DFT results

[r2SCAN+rVV10] clean TiN(100) surface, reaction PC4H10O3* → C4H8 + PH2O3* at a full inhibitor layer of butylphosphonic acid (bound by BuPO3H2 → PC4H10O3* + ½ H2; 5.6 per nm²), 1.78 nm² surface unit cell (remark: this method missed its lab check on layers' densities and losses; other bonds change too; the saddle may be that of another motion): ΔE‡ = 4.62 eV
[optB88-vdW//r2SCAN+rVV10] (101) face of α-cristobalite (SiO₂) bearing 4.9 silicon–hydrogen bonds per square nanometer, reaction Ru(PhEt)(Et-chd) → RuC16H22(H)* (in which its Ru-C bond parts, with what it took from the surface in brackets; Ru(PhEt)(Et-chd) = (1-ethyl-1,4-cyclohexadiene)(ethylbenzene)ruthenium), 1.63 nm² surface unit cell (remark: r2SCAN+rVV10 missed its lab check on barriers; a lower path may exist): transition-state energy relative to the adsorbed state = 1.55 eV, saddle-point energy relative to the isolated reactants = 0.64 eV
[r2SCAN+rVV10] amorphous HfO₂ surface bearing 6.7 OH groups per nm², reaction O-H* + CoCp2 → O-Co(C5H5)* + CpH (CoCp2 = bis(cyclopentadienyl)cobalt), 1.19 nm² surface unit cell (remark: this method missed its lab check on barriers; a spin crossing wasn't calculated; one patch of a glass that a learned potential made): transition-state energy relative to the adsorbed state = 1.38 eV, saddle-point energy relative to the isolated reactants = 0.33 eV
[rev-vdW-DF2//r2SCAN+rVV10] pristine Ru(0001), reaction C7H18NSi* → CH2* + C6H16NSi* at a full inhibitor layer of (diethylamino)trimethylsilane (bound by SiMe3(NEt2) → SiC7H18N* + ½ H2; 1.9 per nm²), 1.57 nm² surface unit cell (remark: r2SCAN+rVV10 missed its lab check on layers' densities and losses): ΔE‡ = 0.25 eV